Computed values

Os2Sr3O9 (#166) / DFT (r2SCAN) / nearest neighbours (Os–O) 1.84 Å / nearest neighbours (Sr–O) 2.61 Å
MgMn3O13P3 (#11) / r2SCAN+U / nearest neighbours (P–O) 1.48 Å / nearest neighbours (Mn–O) 1.86 Å / nearest neighbours (Mg–O) 1.96 Å
Cu4SrP3 (#123) / DFT (r2SCAN) / nearest neighbours (P–P) 2.30 Å / nearest neighbours (Cu–P) 2.40 Å / nearest neighbours (Sr–P) 3.10 Å
MgTe (P63/mmc) / r2SCAN+rVV10 / nearest neighbours (Mg–Te) 2.96 Å
NpIn2Ca3N6 (#12) / DFT (r2SCAN) / nearest neighbours (Np–N) 2.17 Å / nearest neighbours (In–N) 2.34 Å / nearest neighbours (Ca–N) 2.42 Å
Tl2Cs3Br9 (#164) / r2SCAN+rVV10 / nearest neighbours (Tl–Br) 2.65 Å / nearest neighbours (Cs–Br) 3.83 Å
Al8Fe4Gd (#139) / DFT (r2SCAN) / nearest neighbours (Fe–Fe) 2.50 Å / nearest neighbours (Fe–Al) 2.53 Å / nearest neighbours (Gd–Al) 2.99 Å
ZnNi2Y6 (#71) / DFT (r2SCAN) / nearest neighbours (Ni–Ni) 2.30 Å / nearest neighbours (Y–Ni) 2.74 Å / nearest neighbours (Y–Zn) 3.00 Å